Computed values

PET-MAD-S 1.6 (machine-learned potential) run on radium strontium hafnium oxide Ra2SrHf2O7 (I4/mmm, No. 139) finished: second-order elastic constant C44 = 46.60 GPa, Poisson's ratio ν_H in the Hill approximation = 0.269, speed of sound (longitudinal, polycrystalline) = 4.899 km s⁻¹, polycrystalline shear wave velocity = 2.754 km s⁻¹, elastic-constant Debye temperature T_D = 361.1 K
EAM (force field) run on Ti-W compound Ti4W5 (P-3m1, No. 164) finished: second-order elastic constant C44 = 87.92 GPa, Poisson's ratio ν_H in the Hill approximation = 0.303, speed of sound (longitudinal, polycrystalline) = 5.370 km s⁻¹, polycrystalline shear wave velocity = 2.856 km s⁻¹, elastic-constant Debye temperature T_D = 372.5 K
SevenNet-l3i5 (machine-learned potential) run on TaAuAl (P63/mmc) finished: second-order elastic constant C44 = 47.00 GPa, Poisson's ratio ν_H in the Hill approximation = 0.404, speed of sound (longitudinal, polycrystalline) = 4.205 km s⁻¹, polycrystalline shear wave velocity = 1.688 km s⁻¹, elastic-constant Debye temperature T_D = 222.2 K
PET-OMat-S (machine-learned potential) run on Ta-Au-Pt-Ni compound TaAuPtNi (I-4m2, No. 119) finished: second-order elastic constant C44 = 84.12 GPa, Poisson's ratio ν_H in the Hill approximation = 0.387, speed of sound (longitudinal, polycrystalline) = 4.120 km s⁻¹, polycrystalline shear wave velocity = 1.768 km s⁻¹, elastic-constant Debye temperature T_D = 239.8 K
Stillinger-Weber (force field) run on Zn4SSe2Te (R3m, No. 160) finished: second-order elastic constant C44 = 30.58 GPa, Poisson's ratio ν_H in the Hill approximation = 0.320, speed of sound (longitudinal, polycrystalline) = 5.184 km s⁻¹, polycrystalline shear wave velocity = 2.668 km s⁻¹, elastic-constant Debye temperature T_D = 309.7 K
MACE-MPA-0 (machine-learned potential) run on Ag-Sn compound Ag4Sn (I4/m, No. 87) finished: second-order elastic constant C44 = 27.49 GPa, Poisson's ratio ν_H in the Hill approximation = 0.379, speed of sound (longitudinal, polycrystalline) = 3.121 km s⁻¹, polycrystalline shear wave velocity = 1.379 km s⁻¹, elastic-constant Debye temperature T_D = 173.2 K
PET-OMAD-S (machine-learned potential) run on sodium strontium lead bromide Na2SrPbBr6 (R3, No. 146) finished: second-order elastic constant C44 = 7.85 GPa, Poisson's ratio ν_H in the Hill approximation = 0.357, speed of sound (longitudinal, polycrystalline) = 2.546 km s⁻¹, polycrystalline shear wave velocity = 1.199 km s⁻¹, elastic-constant Debye temperature T_D = 125.4 K
PET-OMat-S (machine-learned potential) run on rubidium lithium bismuth chloride RbLi2BiCl6 (R-3, No. 148) finished: second-order elastic constant C44 = 4.38 GPa, Poisson's ratio ν_H in the Hill approximation = 0.301, speed of sound (longitudinal, polycrystalline) = 2.799 km s⁻¹, polycrystalline shear wave velocity = 1.494 km s⁻¹, elastic-constant Debye temperature T_D = 158.2 K
DFT-PBEsol run on rubidium cadmium zinc antimonide Rb2CdZnSb2 (P-6m2, No. 187) finished: second-order elastic constant C44 = 10.83 GPa, Poisson's ratio ν_H in the Hill approximation = 0.239, speed of sound (longitudinal, polycrystalline) = 3.115 km s⁻¹, polycrystalline shear wave velocity = 1.823 km s⁻¹, elastic-constant Debye temperature T_D = 184.3 K
PET-OMat-S (machine-learned potential) run on Sc4Al3N7 (R-3m) finished: second-order elastic constant C44 = 146.1 GPa, Poisson's ratio ν_H in the Hill approximation = 0.215, speed of sound (longitudinal, polycrystalline) = 10.04 km s⁻¹, polycrystalline shear wave velocity = 6.051 km s⁻¹, elastic-constant Debye temperature T_D = 918.4 K
PBEsol+D3(BJ)-ATM+SOC run on francium thallium indium chloride Fr2TlInCl6 (Fm-3m, No. 225) finished: second-order elastic constant C44 = 4.12 GPa, Poisson's ratio ν_H in the Hill approximation = 0.344, speed of sound (longitudinal, polycrystalline) = 2.678 km s⁻¹, polycrystalline shear wave velocity = 1.304 km s⁻¹, elastic-constant Debye temperature T_D = 137.6 K
SevenNet-0 (machine-learned potential) run on strontium platinum boride SrPt6B2 (P6/mmm, No. 191) finished: second-order elastic constant C44 = 13.69 GPa, Poisson's ratio ν_H in the Hill approximation = 0.403
PET-OMat-S (machine-learned potential) run on Nb-Zr-Zn compound NbZr4Zn3 (P4/mmm, No. 123) finished: second-order elastic constant C44 = 57.01 GPa, Poisson's ratio ν_H in the Hill approximation = 0.359, speed of sound (longitudinal, polycrystalline) = 4.598 km s⁻¹, polycrystalline shear wave velocity = 2.159 km s⁻¹, elastic-constant Debye temperature T_D = 270.2 K
SevenNet-0 (machine-learned potential) run on Sb6O8S (R-3, No. 148) finished: second-order elastic constant C44 = 1.69 GPa, highest Γ-point phonon frequency of the simulation cell = 636.2 1/cm, Poisson's ratio ν_H in the Hill approximation = 0.374, speed of sound (longitudinal, polycrystalline) = 2.360 km s⁻¹, polycrystalline shear wave velocity = 1.059 km s⁻¹, elastic-constant Debye temperature T_D = 134.3 K
PET-OMat-S (machine-learned potential) run on MgGePAs (R3m, No. 160) finished: second-order elastic constant C44 = 18.79 GPa, Poisson's ratio ν_H in the Hill approximation = 0.308, speed of sound (longitudinal, polycrystalline) = 4.750 km s⁻¹, polycrystalline shear wave velocity = 2.502 km s⁻¹, elastic-constant Debye temperature T_D = 286.1 K
DFT-PBEsol run on CaAl2Ge2O8 (P-3) finished: second-order elastic constant C44 = 29.92 GPa, highest Γ-point phonon frequency of the simulation cell = 1054 1/cm, Poisson's ratio ν_H in the Hill approximation = 0.322, speed of sound (longitudinal, polycrystalline) = 6.575 km s⁻¹, polycrystalline shear wave velocity = 3.367 km s⁻¹, elastic-constant Debye temperature T_D = 469.4 K